DFT results

Crystal & Space group & Functional & Bulk modulus [GPa] \\
\hline
cubic Sr$_6$In$_2$O & Fm-3m, #225 & r2SCAN+rVV10 & 30 \\
tetragonal PrZnSbO & P4/nmm, #129 & r²SCAN & 68 \\
tetragonal Hf$_5$N$_4$ & I4/m, #87 & r²SCAN & 242 \\
cubic AuGeTe & P2$_1$3, #198 & r2SCAN+rVV10 & 83 \\
Pb2S5 & P1 & r2SCAN+rVV10 & 34 \\
cubic Zr$_3$TlC & Pm-3m, #221 & r²SCAN & 140 \\
orthorhombic CaMgPb & Pnma, #62 & r²SCAN & 41 \\
hexagonal FeMo$_7$S$_{16}$ & P-6m2, #187 & r2SCAN+rVV10 & 55 \\
monoclinic SmSnF$_7$ & P2$_1$/c, #14 & r²SCAN & 49 \\
double perovskite lanthanum magnesium titanate & - & r2SCAN+U & 158 \\
trigonal Y$_3$H$_2$ & P-3m1, #164 & r2SCAN+rVV10 & 52 \\
CaCuAs & P63/mmc & r²SCAN & 71 \\
tetragonal LiBi & P4/mmm, #123 & r²SCAN & 38 \\
tetragonal Fe$_5$Ga$_2$Si & P4/mmm, #123 & r²SCAN & 138 \\
orthorhombic CaScNi & Cmcm, #63 & r²SCAN & 41 \\
hexagonal CoAl$_3$ & P6$_3$/mmc, #194 & r²SCAN & 140 \\